Simulation summary

dissociative electron attachment to gas-phase C2H3Cl giving CHClCH⁻ (a weakly bound complex of fragments) + H, parent molecule: chloroethylene / PBE0-D3(BJ)//ωB97X-D3(BJ) (remark: not checked against measurements) / thermochemical threshold at 0 K 1.75 eV
the gas-phase dissociative ionization e⁻ + HfCl3(OEt) → HfCl3 + OEt⁺ (rearranged) + 2 e⁻ / B2GP-PLYP-D3(BJ)//ωB97X-D3(BJ) (remark: not checked against measurements) / thermochemical threshold at 0 K 11.78 eV
gas-phase dissociative ionization e⁻ + GeEt4 → GeEt3 + C2H5⁺ + 2 e⁻ / ωB97M-V//ωB97X-D3(BJ) (remark: not checked against measurements) / thermochemical threshold at 0 K 11.27 eV
the gas-phase dissociative ionization e⁻ + IrH(CO) → IrH⁺ + CO + 2 e⁻ / PBE0-D3(BJ)//ωB97X-D3(BJ) (remark: not checked against measurements; includes a large, rough spin-orbit shift) / thermochemical threshold at 0 K 11.36 eV
the gas-phase dissociative ionization e⁻ + GeMe3Cl → GeMe2Cl + CH3⁺ + 2 e⁻ / CCSD(T)//ωB97X-D3(BJ) (remark: not checked against measurements) / thermochemical threshold at 0 K 13.28 eV
the gas-phase dissociative electron attachment e⁻ + ReO2Br → ReO2 + Br⁻ / CCSD(T)//ωB97X-D3(BJ) (remark: not checked against measurements; some of this molecule's thresholds have a large triples correction) / thermochemical threshold at 0 K 0.89 eV
gas-phase dissociative ionization e⁻ + HfF4(thf) → HfF3(thf)⁺ + F + 2 e⁻, thf: tetrahydrofuran / r²SCAN-D4//ωB97X-D3(BJ) (remark: not checked against measurements) / thermochemical threshold at 0 K 12.34 eV
gas-phase electron-impact dissociative ionization e + TaFCl2 → TaFCl⁺ + Cl + 2e / B2GP-PLYP-D3(BJ)//ωB97X-D3(BJ) (remark: not checked against measurements; a ground state's spin is unsure) / thermochemical threshold at 0 K 12.78 eV
the gas-phase dissociative ionization e⁻ + SnH2(NHMe2) → SnH(NHMe2) + H⁺ + 2 e⁻ / B2GP-PLYP-D3(BJ)//ωB97X-D3(BJ) (remark: not checked against measurements) / thermochemical threshold at 0 K 16.26 eV
the gas-phase dissociative electron attachment e⁻ + LaI2(OH) → LaI2 + OH⁻ / ωB97M-V//ωB97X-D3(BJ) (remark: not checked against measurements) / thermochemical threshold at 0 K 3.95 eV
the gas-phase ion-pair formation e⁻ + Zr(NH2)(NMe2) → Zr(NMe2)⁺ (rearranged) + NH2⁻ + e⁻ / B2GP-PLYP-D3(BJ)//ωB97X-D3(BJ) (remark: not checked against measurements; a ground state's spin is unsure) / thermochemical threshold at 0 K 9.26 eV
gas-phase dissociative ionization e⁻ + Zr(iPr)Cl3 → Zr(iPr)Cl2⁺ + Cl + 2 e⁻ / r²SCAN-D4//ωB97X-D3(BJ) (remark: not checked against measurements) / thermochemical threshold at 0 K 11.60 eV
gas-phase ion-pair formation e⁻ + Ta(NtBu)(NEt2) → Ta(NtBu)⁻ + NEt2⁺ (rearranged) + e⁻ / PBE0-D3(BJ)//ωB97X-D3(BJ) (remark: not checked against measurements) / thermochemical threshold at 0 K 8.31 eV
gas-phase dissociative ionization e⁻ + SiMe2(OEt)2 → SiMe(OEt)2⁺ + CH3 + 2 e⁻ / B2GP-PLYP-D3(BJ)//ωB97X-D3(BJ) (remark: not checked against measurements) / thermochemical threshold at 0 K 9.65 eV
gas-phase ion-pair formation e⁻ + GeCl3(dmp) → GeCl3⁻ + dmp⁺ (rearranged) + e⁻, dmp: 3-dimethylaminopropyl / PBE0-D3(BJ)//ωB97X-D3(BJ) (remark: not checked against measurements) / thermochemical threshold at 0 K 4.57 eV
the gas-phase ion-pair formation e⁻ + MoCp2H → MoCp2⁺ + H⁻ + e⁻ / B2GP-PLYP-D3(BJ)//ωB97X-D3(BJ) (remark: not checked against measurements) / thermochemical threshold at 0 K 8.11 eV